First-principles data

Crystal	Symmetry	System	Method	Remark	Volume per atom [A^3/atom]
Al3C5Hf3	P63/mmc	-	r2SCAN	-	11.9
AgIn0.25As0.75Se2	R-3m	random alloy	r2SCAN	The cell didn't keep the structure that is given, since it was strained by 4%, so its values are those of a distorted form	23.3
MoSe0.233Te1.767	P63/mmc	statistically disordered mixed crystal	r2SCAN+rVV10	-	25.2
LaTi0.75Co0.25O3	Pnma	statistically disordered mixed crystal	r2SCAN+U	-	12.5
C5NbTi5	C2/m	-	r2SCAN	-	11.3
Ni2Si0.75Ge0.25O4	Fd-3m	statistically disordered mixed crystal	r2SCAN+U	-	9.5
AsF6KPb	P3	-	r2SCAN+rVV10	-	15.4
Ni0.492Co0.508	Fm-3m	random alloy	r2SCAN	-	10.6